Calculated properties

Crystal, Symmetry, Case, Theory, Remark, Dopant donor level below the conduction-band bottom [eV], "Defect's deepest level, from the nearer band edge [eV]"
monoclinic strontium gallium oxide (Sr5Ga6O14), P2_1/c, Sn_Ga center, "r2SCAN, against HSE06's band edges", -, 1.06, 1.06
vysotskite (palladium monosulfide), P4_2/m, Cl_S center, a hydrogen-like model (on r2SCAN's band mass), a hydrogen-like estimate, 0.02, 0.02